At the transition-state theory on HSE06-D3(BJ)//r2SCAN+rVV10 level, the reaction O-H* + HfCpCl3 → O-HfCl3* + CpH (HfCpCl3 = trichloro(cyclopentadienyl)hafnium) at a full inhibitor layer of butanethiol (bound by BuSH + OH* → C4H9S* + H2O; 3.3 per nm²), less one molecule per cell, on amorphous HfO2 with 6.7 OH per nm² (1.19 nm² cell, gas at 10 Pa) (remark: not checked against measurements; one patch of a glass that a learned potential made; with estimated vibrations) shows a common logarithm of the net per-site reaction rate in s⁻¹ at 150 °C, competition from other reactions ignored of -7.0, a common logarithm of the net per-site reaction rate in s⁻¹ at 250 °C, competition from other reactions ignored of -3.3 and a common logarithm of the net per-site reaction rate in s⁻¹ at 350 °C, competition from other reactions ignored of -1.5.